compound  symmetry  theory  net spin moment [Bohr magnetons per atom]
hexagonal Sr3Sn5  P-62m, No. 189  DFT (r2SCAN)  0.00
hexagonal Th3MgRh2Pb3  P6_3mc, No. 186  DFT (r2SCAN)  0.00
tetragonal Zr2CuAl5  I4/mmm, No. 139  DFT-PBE  0.00
KNbV2O8  R-3m  r²SCAN+rVV10  0.00
cubic FeCo4Ge3  Im-3m, No. 229  DFT (r2SCAN)  1.00
tetragonal TiNbN2  I4_1/amd, No. 141  DFT (r2SCAN)  0.00
Ni2GaSi3  R3m  DFT (r2SCAN)  0.00
orthorhombic LaGdMoO6  C222, No. 21  DFT (r2SCAN)  0.00